First-principles data

crystal & space group & functional & ΔE_f [eV/atom] \\
\hline
Ag2PS4 & I-42m & WC & -0.14 \\
In2B2As3Sb & Cm & PET-OMAD-S (machine-learned potential) & 0.18 \\
KYTe2 & P-3m1 & PBEsol & -1.37 \\
ordered AgI0.75Br0.25 & I-42m & r²SCAN & -0.45 \\